Cd4SiS6 [Cc], [010]–[001] shear strain: +3%
functional: PET-OMat-S (machine-learned potential)
energy relative to the unstrained cell: 1.292 meV/atom
shear stress: 0.558 GPa

CdZnS2 [R3m], -3% biaxial strain in the (0001) plane, other dimensions held
functional: AM05
energy relative to the unstrained cell: 19.71 meV/atom
mean in-plane stress, positive in tension: -4.923 GPa

La2NiS4 [I4/mmm], ε_[001] = -1%, uniaxial
functional: MACE-MPA-0 (machine-learned potential)
energy relative to the unstrained cell: 0.916 meV/atom
uniaxial stress, positive in tension: -1.288 GPa

zinc blende GaN [F-43m], ε_[001] = +2.4%, uniaxial
functional: Tersoff (force field)
energy relative to the unstrained cell: 3.322 meV/atom
uniaxial stress, positive in tension: 3.971 GPa

smithsonite (ZnCO3) [R-3c], +1.6% biaxial strain in the (0001) plane
functional: DFT-r2SCAN
energy relative to the unstrained cell: 4.375 meV/atom
mean in-plane stress, positive in tension: 4.628 GPa

Cd3HgS3Se [P3m1], +2.4% shear strain between [1-100] and [11-20]
functional: SevenNet-0 (machine-learned potential)
energy relative to the unstrained cell: 0.624 meV/atom
shear stress: 0.303 GPa

Si2CGe [I-42d], biaxial ε_∥ = +0.75%, (100) plane
functional: PET-OMat-S (machine-learned potential)
energy relative to the unstrained cell: 1.242 meV/atom
mean in-plane stress, positive in tension: 1.763 GPa

L10 MnGa [P4/mmm], +1% biaxial strain in the (001) plane
functional: MACE-MPA-0 (machine-learned potential)
energy relative to the unstrained cell: 1.037 meV/atom
mean in-plane stress, positive in tension: 1.181 GPa

fluorite CdF2 [Fm-3m], ε_[110] = -4.5%, uniaxial
functional: PET-OMat-S (machine-learned potential)
energy relative to the unstrained cell: 5.161 meV/atom
uniaxial stress, positive in tension: -2.836 GPa

Pb2O3 [Cmcm], ε_[100] = -2%, uniaxial
functional: PET-MAD-S 1.6 (machine-learned potential)
energy relative to the unstrained cell: 3.988 meV/atom
uniaxial stress, positive in tension: -4.160 GPa

Hf4SSe6Te [P3m1], +3% [1-100] uniaxial strain, lateral dimensions fixed
functional: PBE+D3(BJ)
energy relative to the unstrained cell: 6.804 meV/atom
uniaxial stress, positive in tension: 3.053 GPa

HfSn3S7Se [Pm], +2% uniaxial strain along [100], other dimensions held
functional: optB88-vdW
energy relative to the unstrained cell: 2.841 meV/atom
uniaxial stress, positive in tension: 1.872 GPa

Rb2KAsF6 [Fm-3m], [001]–[110] shear strain: +0.75%
functional: PET-OMat-S (machine-learned potential)
energy relative to the unstrained cell: 0.011 meV/atom
shear stress: 0.037 GPa

ZrGe2N4 [R3m], +3% uniaxial strain along [0001]
functional: PET-OMAD-S+D3(BJ) (machine-learned potential)
energy relative to the unstrained cell: 7.015 meV/atom
uniaxial stress, positive in tension: 6.635 GPa

TiVO4 [Pc], biaxial ε_∥ = +1.5%, (001) plane
functional: PET-OMat-S (machine-learned potential)
energy relative to the unstrained cell: 4.230 meV/atom
mean in-plane stress, positive in tension: 4.248 GPa

Ta3VO10 [Amm2], biaxial ε_∥ = +1.6%, (001) plane
functional: DFT-PBEsol
energy relative to the unstrained cell: 4.413 meV/atom
mean in-plane stress, positive in tension: 2.686 GPa

MgScGe2 [Amm2], biaxial ε_∥ = -1.6%, (001) plane
functional: PET-OMAD-S (machine-learned potential)
energy relative to the unstrained cell: 5.173 meV/atom
mean in-plane stress, positive in tension: -2.886 GPa

Ti2CS2 [I4/mmm], -1% biaxial strain in the (001) plane
functional: optB88-vdW
energy relative to the unstrained cell: 3.582 meV/atom
mean in-plane stress, positive in tension: -3.424 GPa

LiCu4BiO4 [C2], biaxial ε_∥ = -1.5%, (001) plane
functional: MACE-MPA-0 (machine-learned potential)
energy relative to the unstrained cell: 1.127 meV/atom
mean in-plane stress, positive in tension: -0.881 GPa

MgZnO2 [P3m1], +1.5% biaxial strain in the (0001) plane
functional: SevenNet-l3i5 (machine-learned potential)
energy relative to the unstrained cell: 3.232 meV/atom
mean in-plane stress, positive in tension: 2.741 GPa

cubic BN, biaxial ε_∥ = +1.5%, (111) plane
functional: DFT-PBEsol
energy relative to the unstrained cell: 8.298 meV/atom
mean in-plane stress, positive in tension: 14.86 GPa

InAl3P2As2 [R3m], biaxial ε_∥ = -0.75%, (0001) plane
functional: PET-MAD-S 1.6 (machine-learned potential)
energy relative to the unstrained cell: 1.240 meV/atom
mean in-plane stress, positive in tension: -1.176 GPa

GeSi2N4 [R3m], biaxial ε_∥ = +2.4%, (11-20) plane
functional: SevenNet-0 (machine-learned potential)
energy relative to the unstrained cell: 20.07 meV/atom
mean in-plane stress, positive in tension: 14.03 GPa

TiTaNbCo9 [Amm2], ε_[001] = -4.5%, uniaxial
functional: PET-OMat-S (machine-learned potential)
energy relative to the unstrained cell: 25.50 meV/atom
uniaxial stress, positive in tension: -15.83 GPa

SrPbTi2O6 [Pmm2], ε_[010] = +3.6%, uniaxial
functional: SevenNet-l3i5 (machine-learned potential)
energy relative to the unstrained cell: 3.660 meV/atom
uniaxial stress, positive in tension: 2.198 GPa

SnGe3Si2N8 [Pm], [001]–[010] shear strain: +6.75%
functional: DFT-PBEsol
energy relative to the unstrained cell: 11.53 meV/atom
shear stress: 4.432 GPa

Na4SiO4 [P-1], ε_[010] = -2%, uniaxial
functional: DFT-PBE
energy relative to the unstrained cell: 1.499 meV/atom
uniaxial stress, positive in tension: -1.769 GPa

anatase-type ZrO2 [I41/amd], +3% biaxial strain in the (001) plane, other dimensions held
functional: DFT-PBEsol
energy relative to the unstrained cell: 31.18 meV/atom
mean in-plane stress, positive in tension: 11.25 GPa

zinc blende CdS [F-43m], ε_[001] = -1%, uniaxial
functional: Stillinger-Weber (force field)
energy relative to the unstrained cell: 0.690 meV/atom
uniaxial stress, positive in tension: -0.888 GPa

CrO3 [Ama2], +1.5% [001] uniaxial strain, lateral dimensions fixed
functional: PBE+D3(BJ)
energy relative to the unstrained cell: -0.060 meV/atom
uniaxial stress, positive in tension: 0.328 GPa

cohenite (Fe3C), ε_[001] = +2%, uniaxial
functional: SevenNet-0 (machine-learned potential)
energy relative to the unstrained cell: 1.946 meV/atom
uniaxial stress, positive in tension: 3.319 GPa

CdZn3S2Se2 [P3m1], ε_[1-100] = +2.4%, uniaxial
functional: Stillinger-Weber (force field)
energy relative to the unstrained cell: 3.527 meV/atom
uniaxial stress, positive in tension: 2.149 GPa